Simulation summary

Within HSE06 on r2SCAN geometries, an O atom (bonded to 1 In, 1 Ga and 2 Zn; 3.13 Å from the defect) at interstitial H (charge -1; as H on metal; nearest metals Zn at 1.6 Å, Zn at 1.8 Å, In at 2.6 Å, Ga at 3.1 Å and Ga at 3.4 Å) in amorphous phase of In-Ga-Zn-O with 2:3:1 cation stoichiometry (remark: such values missed their lab check; a learned potential made the glass; usually not the lowest form at this charge; includes a lasting rearrangement of the glass) is found to have a quadrupole coupling C_Q of ¹⁷O of 2.02 MHz. Within r²SCAN, an O atom (bonded to 1 In and 3 Zn; 3.65 Å from the defect) at interstitial H (charge -1; as a hydroxyl; nearest metals Zn at 2.5 Å, Zn at 2.5 Å, In at 2.7 Å, In at 2.9 Å and Zn at 3.0 Å) in amorphous In-Zn-O with In:Zn = 1:2 (remark: such values missed their lab check; a learned potential made the glass; it may ionize in a larger cell; metals trap two of the electrons, and in HSE06 such forms are almost never as stable as charge +1; includes a lasting rearrangement of the glass; the sign means little, as η is near 1) is found to have a quadrupole coupling C_Q of ¹⁷O of 1.61 MHz and a field-gradient asymmetry η of 0.91. Within LAK on r2SCAN geometries, an O atom (bonded to 3 In and 1 Ga; 3.51 Å from the defect) at interstitial H (charge -1; as H on metal; nearest metals Ga at 1.6 Å, In at 2.3 Å, In at 2.9 Å, In at 3.5 Å and In at 3.6 Å) in amorphous In-Ga-O with In:Ga = 2:1 (remark: such values missed their lab check; a learned potential made the glass; usually not the lowest form at this charge; includes a lasting rearrangement of the glass; the sign means little, as η is near 1) is found to have a quadrupole coupling C_Q of ¹⁷O of -2.52 MHz. Within LAK on r2SCAN geometries, an O atom (bonded to 2 In and 1 Ga at 1.86 to 2.09 Å) in amorphous phase of In-Ga-Zn-O with 1:1:2 cation stoichiometry (defect-free, quenched sample 8) (remark: such values missed their lab check; a learned potential made the glass) is found to have a quadrupole coupling C_Q of ¹⁷O of 5.19 MHz. Within HSE06 on r2SCAN geometries, an O atom (bonded to 3 In; to 4 In without the defect; 3.82 Å from the defect) at interstitial H (charge -1; as a hydroxyl; nearest metals In at 2.6 Å, In at 2.8 Å, In at 2.8 Å, In at 2.8 Å and In at 2.8 Å) in amorphous In-Zn oxide (In:Zn = 5:1) (remark: such values missed their lab check; a learned potential made the glass; it may ionize in a larger cell; metals trap two of the electrons, and in HSE06 such forms are almost never as stable as charge +1; includes a lasting rearrangement of the glass) is found to have a quadrupole coupling C_Q of ¹⁷O of 5.39 MHz. Within HSE06 on r2SCAN geometries, an O atom (bonded to 3 In and 1 Ga; 2.78 Å from the defect) at an O vacancy with one H 2.1 Å away (charge -1; as H on metal; the missing O was bonded to 2 In and 1 Ga; the metals nearest to the vacant site are Ga at 1.6 Å, In at 2.0 Å, In at 2.2 Å, In at 3.7 Å and Ga at 3.7 Å) in amorphous In-Ga oxide (In:Ga = 1:1) (remark: such values missed their lab check; a learned potential made the glass; it may ionize in a larger cell; metals trap two of the electrons, and in HSE06 such forms are almost never as stable as charge +1; the sign means little, as η is near 1) is found to have a quadrupole coupling C_Q of ¹⁷O of 2.73 MHz. An O atom (bonded to 1 In, 1 Ga and 1 Zn; to 1 In, 1 Ga and 2 Zn without the defect; 2.48 Å from the defect) at an O vacancy holding one H (charge -1; as H on metal; the missing O was bonded to 1 In, 1 Ga and 1 Zn; nearest metals Ga at 1.5 Å, Zn at 1.9 Å, In at 2.0 Å, Zn at 3.4 Å and Zn at 3.7 Å) in amorphous In-Ga-Zn oxide (In:Ga:Zn = 2:1:2) was studied in HSE06 on r2SCAN geometries (remark: such values missed their lab check; a learned potential made the glass; it may ionize in a larger cell; metals trap two of the electrons, and in HSE06 such forms are almost never as stable as charge +1), where its quadrupole coupling C_Q of ¹⁷O equals 4.38 MHz. Within r²SCAN, an O atom (bonded to 1 In, 1 Ga and 2 Zn; 2.53 Å from the defect) at interstitial H (charge -1; as H on metal; nearest metals Ga at 1.6 Å, Zn at 1.8 Å, In at 2.5 Å, Zn at 2.7 Å and Ga at 3.1 Å) in amorphous phase of In-Ga-Zn-O with 4:1:1 cation stoichiometry (remark: such values missed their lab check; a learned potential made the glass; usually not the lowest form at this charge; includes a lasting rearrangement of the glass) is found to have a quadrupole coupling C_Q of ¹⁷O of -3.54 MHz and a field-gradient asymmetry η of 0.81. Within r²SCAN, an O atom (bonded to 4 Zn; to 5 Zn without the defect; 3.02 Å from the defect) at interstitial H (charge -1; as a hydroxyl; nearest metals Zn at 2.3 Å, Zn at 2.3 Å, Zn at 2.4 Å, Zn at 2.6 Å and Zn at 2.9 Å) in amorphous Ga-Zn-O with Ga:Zn = 1:5 (remark: such values missed their lab check; a learned potential made the glass; it may ionize in a larger cell; metals trap two of the electrons, and in HSE06 such forms are almost never as stable as charge +1; includes a lasting rearrangement of the glass) is found to have a quadrupole coupling C_Q of ¹⁷O of 1.58 MHz and a field-gradient asymmetry η of 0.27. Within HSE06 on r2SCAN geometries, an O atom (bonded to 3 Ga; 3.87 Å from the defect) at an O vacancy with one H 2.2 Å away (charge -1; as H on metal; the missing O was bonded to 3 Ga; the metals nearest to the vacant site are Ga at 1.5 Å, Ga at 1.6 Å, Ga at 2.2 Å, In at 3.2 Å and Ga at 3.4 Å) in amorphous In-Ga-O with In:Ga = 1:5 (remark: such values missed their lab check; a learned potential made the glass; metals trap two of the electrons, and in HSE06 such forms are almost never as stable as charge +1) is found to have a quadrupole coupling C_Q of ¹⁷O of 5.92 MHz. Within r²SCAN, an O atom (bonded to 2 Ga and 1 Zn; 2.60 Å from the defect) at an O vacancy (charge +2; the missing O was bonded to 2 Ga and 1 Zn; nearest metals Zn at 2.1 Å, Ga at 2.4 Å, Ga at 2.6 Å, Ga at 2.9 Å and Ga at 3.2 Å) in amorphous Ga-Zn-O with Ga:Zn = 5:1 (remark: such values missed their lab check; a learned potential made the glass) is found to have a quadrupole coupling C_Q of ¹⁷O of 4.86 MHz and a field-gradient asymmetry η of 0.63. Within r²SCAN, an O atom (bonded to 1 In, 2 Ga and 1 Zn; 3.01 Å from the defect) at an O vacancy with one H 2.7 Å away (charge -1; as H on metal; the missing O was bonded to 1 In and 3 Zn; the metals nearest to the vacant site are In at 1.4 Å, Zn at 2.2 Å, Zn at 2.4 Å, Zn at 3.0 Å and In at 3.2 Å) in amorphous InGaZnO4 (remark: such values missed their lab check; a learned potential made the glass; metals trap two of the electrons, and in HSE06 such forms are almost never as stable as charge +1; includes a lasting rearrangement of the glass) is found to have a quadrupole coupling C_Q of ¹⁷O of -1.46 MHz and a field-gradient asymmetry η of 0.82. An O atom (bonded to 2 In and 1 Zn at 1.92 to 2.11 Å) in amorphous phase of In-Ga-Zn-O with 2:1:3 cation stoichiometry (defect-free, quenched sample 3) was studied in LAK on r2SCAN geometries (remark: such values missed their lab check; a learned potential made the glass), where its quadrupole coupling C_Q of ¹⁷O equals 5.31 MHz. An O atom (bonded to 2 In and 2 Zn; 2.58 Å from the defect) at an O vacancy holding one H (charge -1; as H on metal; the missing O was bonded to 2 In and 2 Zn; nearest metals Zn at 1.9 Å, In at 1.9 Å, Zn at 2.1 Å, In at 2.4 Å and Zn at 2.7 Å) in amorphous In-Zn-O with In:Zn = 1:3 was studied in r²SCAN (remark: such values missed their lab check; a learned potential made the glass; it may ionize in a larger cell; metals trap two of the electrons, and in HSE06 such forms are almost never as stable as charge +1), where its quadrupole coupling C_Q of ¹⁷O equals 3.61 MHz and its field-gradient asymmetry η equals 0.66. An O atom (bonded to 3 In; 2.77 Å from the defect) at interstitial H (charge -1; as H on metal; nearest metals In at 1.9 Å, In at 2.0 Å, In at 2.8 Å, In at 3.0 Å and In at 3.3 Å) in amorphous In2O3 was studied in HSE06 on r2SCAN geometries (remark: such values missed their lab check; a learned potential made the glass; usually not the lowest form at this charge), where its quadrupole coupling C_Q of ¹⁷O equals 4.80 MHz. An O atom (bonded to 4 Zn; 3.90 Å from the defect) at interstitial H (charge +1; as a hydroxyl; nearest metals Zn at 2.4 Å, Zn at 2.4 Å, Zn at 2.6 Å, Zn at 2.6 Å and In at 2.7 Å) in amorphous In-Zn-O with In:Zn = 1:5 was studied in LAK on r2SCAN geometries (remark: such values missed their lab check; a learned potential made the glass), where its quadrupole coupling C_Q of ¹⁷O equals -1.09 MHz. An O atom (bonded to 1 Ga and 2 Zn; 3.78 Å from the defect) at interstitial H (charge -1; as a hydroxyl; nearest metals Ga at 2.5 Å, Zn at 2.6 Å, Ga at 2.7 Å, Zn at 2.7 Å and Zn at 2.7 Å) in amorphous Ga-Zn-O with Ga:Zn = 1:2 was studied in HSE06 on r2SCAN geometries (remark: such values missed their lab check; a learned potential made the glass; metals trap two of the electrons, and in HSE06 such forms are almost never as stable as charge +1), where its quadrupole coupling C_Q of ¹⁷O equals 5.00 MHz. Within r²SCAN, an O atom (bonded to 3 Ga; 3.86 Å from the defect) at interstitial H (charge -1; as a hydroxyl; nearest metals Ga at 2.4 Å, Ga at 2.5 Å, Ga at 2.6 Å, Ga at 2.6 Å and In at 2.8 Å) in amorphous In-Ga-O with In:Ga = 1:2 (remark: such values missed their lab check; a learned potential made the glass; metals trap two of the electrons, and in HSE06 such forms are almost never as stable as charge +1; includes a lasting rearrangement of the glass) is found to have a quadrupole coupling C_Q of ¹⁷O of 5.44 MHz and a field-gradient asymmetry η of 0.76. An O atom (bonded to 2 Ga and 1 Zn at 1.84 to 2.04 Å) in amorphous Ga-Zn-O with Ga:Zn = 2:1 (defect-free, quenched sample 5) was studied in LAK on r2SCAN geometries (remark: such values missed their lab check; a learned potential made the glass), where its quadrupole coupling C_Q of ¹⁷O equals 4.59 MHz. An O atom (bonded to 1 Ga and 2 Zn; 3.19 Å from the defect) at an O vacancy holding one H (charge +1; as H on metal; the missing O was bonded to 1 Ga and 2 Zn; nearest metals Zn at 1.8 Å, Ga at 1.8 Å, Ga at 2.8 Å, Zn at 2.9 Å and Zn at 3.4 Å) in amorphous In-Ga-Zn oxide (In:Ga:Zn = 1:3:6) was studied in r²SCAN (remark: such values missed their lab check; a learned potential made the glass), where its quadrupole coupling C_Q of ¹⁷O equals 5.16 MHz and its field-gradient asymmetry η equals 0.29. An O atom (bonded to 1 Ga and 2 Zn; 3.07 Å from the defect) at an O vacancy holding one H (charge -1; as H on metal; the missing O was bonded to 1 Ga and 2 Zn; nearest metals Ga at 1.7 Å, Zn at 2.0 Å, Zn at 2.3 Å, Zn at 2.8 Å and Ga at 3.6 Å) in amorphous Ga-Zn-O with Ga:Zn = 1:1 was studied in LAK on r2SCAN geometries (remark: such values missed their lab check; a learned potential made the glass; it may ionize in a larger cell; metals trap two of the electrons), where its quadrupole coupling C_Q of ¹⁷O equals 3.38 MHz. Within r2SCAN with semicore states, an O atom (bonded to 1 In, 1 Ga and 1 Zn at 1.82 to 2.12 Å) in amorphous phase of In-Ga-Zn-O with 1:4:1 cation stoichiometry (defect-free, quenched sample 6) (remark: such values missed their lab check; a learned potential made the glass; the sign means little, as η is near 1) is found to have a quadrupole coupling C_Q of ¹⁷O of -4.36 MHz. An O atom (of a hydroxyl; neighbours In at 2.12 Å (which has 5 O), In at 2.25 Å (6 O), In at 2.44 Å (6 O); H at 1.042 Å; 1.04 Å from the defect) at interstitial H (charge +1; as a hydroxyl; nearest metals In at 2.6 Å, In at 2.6 Å, In at 2.7 Å, In at 2.7 Å and In at 2.8 Å) in amorphous In-Ga-Zn oxide (In:Ga:Zn = 5:1:3) was studied in HSE06 on r2SCAN geometries (remark: such values missed their lab check; a learned potential made the glass), where its quadrupole coupling C_Q of ¹⁷O equals 3.62 MHz and its field-gradient asymmetry η equals 0.35. Within HSE06 on r2SCAN geometries, an O atom (bonded to 2 In and 1 Zn; to 3 In and 1 Zn without the defect; 2.39 Å from the defect) at an O vacancy holding one H (charge +1; as H on metal; the missing O was bonded to 3 In and 1 Zn; nearest metals In at 2.3 Å, In at 2.4 Å, In at 2.4 Å, Zn at 2.7 Å and In at 2.9 Å) in amorphous In-Zn-O with In:Zn = 2:1 (remark: such values missed their lab check; a learned potential made the glass; the structure isn't a minimum in HSE06; includes a lasting rearrangement of the glass) is found to have a quadrupole coupling C_Q of ¹⁷O of 5.06 MHz.